DFT results

formula & symmetry & functional & remark & result \\
\hline
La$_2$SiO$_5$ (100) (P2$_1$/c) with a CuGaSe$_2$ (101) (I$\bar{4}$2d) overlayer & - & r²SCAN+rVV10 with HSE06 band edges & - & E$_v$(CuGaSe$_2$) - E$_v$(La$_2$SiO$_5$) 1.88 eV; E$_c$(CuGaSe$_2$) - E$_c$(La$_2$SiO$_5$) -3.00 eV \\
K$_2$O (111) (Fm$\bar{3}$m) with a MoO$_3$ (100) (Pnma) overlayer & - & r²SCAN+rVV10 & - & W$_{sep}$ 0.944 J/m²; smallest cross-interface atomic separation 2.66 Å; interfacial dipole shift 4.44 eV \\
monolayer WSSe (S side down) in contact with TiTe$_2$ & - & r²SCAN+rVV10 with HSE06 band edges & this method failed a lab check: a barrier's change between two contacts, against spectra & barrier height Φ$_{Bn}$ 0.959 eV; barrier height Φ$_{Bp}$ 0.971 eV \\
Fd-3m C(110) on P63/mmc MoTe2(0001), fit 2 & - & r²SCAN+rVV10 & - & smallest cross-interface atomic separation 3.45 Å \\
P63/m Nb3Se4(10-10) on Im-3m Mo(100) & - & r²SCAN+rVV10 & - & W$_{sep}$ 2.47 J/m²; smallest cross-interface atomic separation 2.47 Å; ΔΦ (Nb$_3$Se$_4$ relative to Mo) -0.510 eV \\
CaFe2O4-type Ga$_2$CaO$_4$ & - & HSE06 & - & min[E$_{CB2}$(k) − E$_{CB1}$(k)] for k near the CBM (HSE06, up to 5 eV) 1.36 eV \\
RuAl(110) on Al2O3(01−12) (corundum structure) & - & r²SCAN+rVV10 & - & equilibrium interface separation d$_{eq}$ 2.04 Å \\
TbZn (110) (Pm$\bar{3}$m) with a TiAl$_3$ (112) (I4/mmm) overlayer & - & r²SCAN+rVV10 & - & W$_{sep}$ 2.55 J/m²; smallest cross-interface atomic separation 2.55 Å; ΔΦ (TiAl$_3$ relative to TbZn) 0.546 eV \\
La$_8$GeP$_5$ & No. 82 & r2SCAN & - & net magnetization 0.05 Bohr magnetons per atom \\
Ca on a ZnTe (110) substrate & - & r²SCAN with HSE06 band edges & this method failed a lab check: a barrier's change between two contacts on one III–V crystal; this method failed a lab check: a barrier's change between two nitrides or other such compounds on Si or Ge & barrier height Φ$_{Bn}$ 0.180 eV; barrier height Φ$_{Bp}$ 1.78 eV \\
Ag₂BaSnSe₄(001) [I222] with a RbNdO₂(101̄4) [R3̄m] overlayer & - & r²SCAN+rVV10 & - & W$_{sep}$ 0.328 J/m²; smallest cross-interface atomic separation 3.28 Å; interfacial dipole shift -0.784 eV \\
AlW gate electrode on SiO$_2$ & - & r²SCAN with HSE06 band edges & a learned potential made the glass; doubtful & barrier height Φ$_{Bp}$ 5.25 eV \\
Ni$_3$Se$_2$ (01$\bar{1}$2) (R32) with a Na (110) (Im$\bar{3}$m) overlayer, fit 3 & - & r²SCAN+rVV10 & - & W$_{sep}$ 1.35 J/m²; smallest cross-interface atomic separation 2.88 Å; ΔΦ (Na relative to Ni$_3$Se$_2$) -1.93 eV \\
ordered Mg$_{0.75}$Zn$_{0.25}$Te(1 1 0) slab & No. 215 & r2SCAN & - & specific surface energy 0.36 J/m² \\
HfZrO$_4$ (10$\bar{2}$) (P2$_1$) [ferroelectric hafnia (210)] with a TiAl (101) (P4/mmm) overlayer & - & r²SCAN+rVV10 & - & smallest cross-interface atomic separation 2.06 Å; interfacial dipole shift 1.17 eV \\
Ca$_2$GeO$_4$ (101) (Pnma) with a Pt$_2$Si (101) (I4/mmm) overlayer & - & r²SCAN+rVV10 & - & smallest cross-interface atomic separation 1.66 Å; interfacial dipole shift 2.50 eV \\
Pt$_3$Si (11$\bar{1}$) (C2/m) with an AuSn (0001) (P6$_3$/mmc) overlayer & - & r²SCAN+rVV10 & - & W$_{sep}$ 2.41 J/m²; smallest cross-interface atomic separation 2.53 Å; ΔΦ (AuSn relative to Pt$_3$Si) -0.821 eV \\
SrZr$_{0.25}$Hf$_{0.75}$O$_3$/KNbO$_3$, coherently strained to (001)-oriented KNbO$_3$ & - & a dielectric-dependent hybrid + spin-orbit coupling & this method failed a lab check: barrier for electrons & E$_c$(KNbO$_3$) - E$_c$(SrZr$_{0.25}$Hf$_{0.75}$O$_3$) -2.88 eV \\
CdZnTe$_2$ (112) (P$\bar{4}$m2) [zincblende (110)] with a Gd$_2$O$_3$ (110) (Ia$\bar{3}$) overlayer & - & r²SCAN+rVV10 & - & W$_{sep}$ 0.588 J/m²; smallest cross-interface atomic separation 1.96 Å; interfacial dipole shift -1.75 eV \\
TaAs & I41md & r2SCAN & - & calculated density 12.25 g/cm³; decomposition energy (negative if stable) -54 meV atom⁻¹; E$_{coh}$ 6.05 eV/atom; total density of states (TDOS) at E$_F$ 0.05 per eV per atom \\
BaMg$_2$Bi$_2$ (0001) (P$\bar{3}$m1) with a MoSe$_2$ (0001) (P6$_3$/mmc) overlayer, fit 2 & - & r²SCAN+rVV10 & - & W$_{sep}$ 0.409 J/m²; smallest cross-interface atomic separation 2.91 Å; interfacial dipole shift 0.202 eV \\
Mo (110) on ZrSiO$_4$ (100) & - & r²SCAN+rVV10 & this method failed a lab check: a work of adhesion's change between two substrates & W$_{sep}$ 1.28 J/m²; adhesion energy W$_{ad}$ (capped at twice the metal's surface energy) 1.28 J/m²; contact angle 128 deg \\
TiN (100) (Fm$\bar{3}$m)/AlGa$_3$N$_4$ (010) (Cm) [wurtzite (11-20)] & - & r²SCAN+rVV10 with HSE06 band edges & this method failed a lab check: a barrier's change between two metals on one substrate & barrier height Φ$_{Bn}$ 1.06 eV; barrier height Φ$_{Bp}$ 2.67 eV \\
β-Ga$_2$O$_3$/β-AlIn$_{0.25}$Ga$_{0.75}$O$_3$, coherently strained to (001)-oriented β-Ga$_2$O$_3$ & - & a dielectric-dependent hybrid + spin-orbit coupling & this method failed a lab check: barrier for holes & E$_v$(β-Ga$_2$O$_3$) - E$_v$(β-AlIn$_{0.25}$Ga$_{0.75}$O$_3$) 0.138 eV \\